Calculated properties

When hexagonal Ge<sub>2</sub>Sb<sub>2</sub>Te<sub>5</sub> in P-3m1 is calculated with r2SCAN+D4, the theoretical excess of a free layer's least direct gap over its band gap is 0.02 eV, the depth of a free layer's highest filled level below the vacuum's is 4.89 eV, the step in the vacuum level across a free layer is 0.00 eV, the theoretical excess of a free layer's band gap over the crystal's is 0.43 eV and the net moment of a free layer is 0 μB per nm².
We ran r2SCAN+rVV10 on Li2MgF4 in R-3m and found that its theoretical excess of a free layer's least direct gap over its band gap is 0.14 eV, its depth of a free layer's highest filled level below the vacuum's is 8.53 eV, its step in the vacuum level across a free layer is 0.00 eV, its theoretical excess of a free layer's band gap over the crystal's is 0.21 eV and its net moment of a free layer is 0 μB per nm².